Compound & Space group & Case & Functional & Surface energy per unit area [J m⁻²] \\
\hline
orthorhombic EuPdGa3 & Cmcm, orthorhombic & (001) surface, terminated by a half-occupied layer of EuPdGa, with 2 Ga beneath & r2SCAN meta-GGA & 1.18 \\
K4Ti3S14 & C2/c & (11-1) surface, ending in K over S & r2SCAN meta-GGA & 0.21 \\
orthorhombic VPd2 & Immm, orthorhombic & (001) surface, Pd-terminated, with V beneath & r2SCAN meta-GGA & 1.87 \\
hexagonal nickel monoselenide & - & (10-10) surface, Se-terminated, with 2 Ni beneath & r2SCAN meta-GGA & 0.73 \\
monoclinic calcium monoaluminate & P21/m, monoclinic & (101) surface, AlO-terminated, with AlO3 beneath & r2SCAN meta-GGA & 1.22 \\
triclinic C18H10Cl8CuF4N2S2 & P-1, triclinic & (01-1) surface, H-terminated, with Cl beneath & r2SCAN+rVV10 & 0.11 \\
orthorhombic MnCo3Ga2 & Cmmm, orthorhombic & (010) surface, Co-terminated, with Ga beneath & r2SCAN meta-GGA & 1.50 \\
triclinic C2H4CuN8O2 & P-1, triclinic & (10-1) surface, H-terminated, with N beneath & r2SCAN+rVV10 & 0.22 \\
orthorhombic DyAuAl & Pnma, orthorhombic & (101) surface, Dy2Au-terminated, with Al beneath & r2SCAN meta-GGA & 1.20 \\
orthorhombic YNi2Si & Pnma, orthorhombic & (100) surface, Y-terminated, with Si beneath & r2SCAN meta-GGA & 1.80 \\
orthorhombic BaTb2S4 & Pnma, orthorhombic & (001) surface, S-terminated, with BaS beneath & r2SCAN+rVV10 & 0.83 \\
defect chalcopyrite zinc selenogallate & - & (100) surface, terminated by a half-occupied layer of Se, with ZnGa2 beneath & r2SCAN meta-GGA & 0.51 \\